First-principles data

## α-cristobalite SiO$_2$(101) surface with 4.9 single silanol groups per nm², band of the rock of CH2 bonded to C and N (mixed with the torsion of OH bonded to Si; C-C stretch of CH2 bonded to two C; the 2nd highest in wavenumber of 4 such; one mode per cell) at the reacting site after the step O-H* + SiMe3(NC4H8) → O-SiMe2(NC4H8)* + CH4, supercell cross-section 1.6 nm²
rev-vdW-DF2 results
remark: such values missed their lab check in r2SCAN+rVV10; the product may have lower forms
band position (harmonic approximation): 1034 cm^-1